Simulation summary

PtIrSi2 [Pmn21] by DFT-LDA -> electronic density of states near the Fermi level (within about 0.2 eV) 0.130 states/eV per atom
ordered Sn0.375Ge0.625 [P3m1], +1.5% [11-20] uniaxial strain by DFT (PBEsol) -> electronic density of states near the Fermi level (within about 0.2 eV) 0.154 states/eV per atom, elastic strain energy 1.021 meV atom⁻¹, uniaxial stress (+ tensile, − compressive) 0.943 GPa
SrPbZrTiO6 [Pmm2], -1.5% [001] uniaxial strain by SCAN (remark: doubtful) -> me* 0.86 m₀
K4ClBr3 [Cmmm], on the lattice of Tl4ClBr3 by DFT (PBE) -> mean nearest-neighbor separation 3.438 Å, average of the 14 shortest interatomic distances from the K site 3.700 Å
GaSc2InN4 [I4/mmm] by DFT (PBEsol) -> mass per unit volume 6.132 g/cc, mean nearest-neighbor separation 2.185 Å, lattice parameter a 4.474 Å, unit-cell parameter c 8.941 Å, average of the 6 shortest interatomic distances from the Ga site 2.191 Å
ordered Hf0.5Ti0.5C [P4/mmm] by DFT (PBEsol) -> mass per unit volume 9.259 g/cc, mean nearest-neighbor separation 2.234 Å, lattice parameter a 3.170 Å, unit-cell parameter c 4.468 Å, average of the 6 shortest interatomic distances from the Ti site 2.239 Å
fluorite-type cobalt disilicide [Fm-3m], +2% [111] uniaxial strain by GFN1-xTB (tight binding) (remark: without LO-TO splitting) -> ω_max(Γ) 333 cm-1
TaSe2 (tantalum diselenide) [P63/mmc], (0001) in-plane biaxial strain of +0.75% by PBE+D3(BJ) -> lowest zone-center optical phonon frequency (negative if imaginary) 18.54 cm-1